First-principles data

| Formula | System | Theory | Remark | Charge state stable throughout the band gap of amorphous InGaZnO₄ [e] |
|---|---|---|---|---|
| vacant O site near the boundary between non-crystalline HfO₂ and non-crystalline InGaZnO₄ | 0.0 Å from interface 1 on the amorphous HfO₂ side | TASK | one site in one model; shallow levels aren't counted; includes a wider rearrangement of the stack; a lower structure may be missing | 2 |
| Si on Ga's site near the interface of amorphous SiO₂ on amorphous InGaZnO₄ (model 2) | 4.2 Å from interface 1 on the amorphous InGaZnO₄ side | DFT-HSE06 | one site in one model; shallow levels aren't counted | 1 |